Computed values

When the reaction O-[C3H9Si]* + Hf(NO3)4 → O-Hf(NO3)3* + [C3H9Si]NO3 at a full inhibitor layer of (dimethylamino)trimethylsilane (bound by SiMe3(NMe2) + H* → SiC3H9* + C2H7N; 2.5 per nm²) on amorphous HfO2 with 6.7×10¹⁴ OH/cm² (surface cell area 1.19 nm²) is calculated with r²SCAN+rVV10 (remark: one patch of a glass that a learned potential made), the Bader charge of the reacting Si atom at the transition state is 2.89 e and the Bader charge of the reacting Hf atom at the transition state is 2.68 e.